Formula	Space group	System	Functional	E_f [eV atom⁻¹]	observed
tetragonal Ru₃Ag	No. 123	-	DFT (PBE)	0.36	-
delafossite copper(I) aluminate	No. 166	-	SevenNet-l3i5 (machine-learned potential)	-2.08	-
chalcopyrite copper gallium ditelluride	No. 122	-	DFT (PBEsol)	-0.24	formation enthalpy -168.2 kJ/mol
cubic LaPb₃	No. 221	-	DFT-LDA	-0.53	formation enthalpy -206 kJ/mol (AuCu3 type, 298 K, calorimetry)
zinc-blende mercury(II) selenide	-	-	MACE-MPA-0+D3(BJ) (machine-learned potential)	-0.19	formation enthalpy -60 kJ/mol (α, 298.15 K, third-law evaluation, gas flow vapour pressure)
trigonal WMoGe	No. 156	-	DFT-LDA	0.26	-
monoclinic FeSeS	No. 10	(1,1) superlattice	DFT (PBE)	-0.40	-
HfTaC2	P4/nmm	-	MACE-MPA-0 (machine-learned potential)	-0.86	-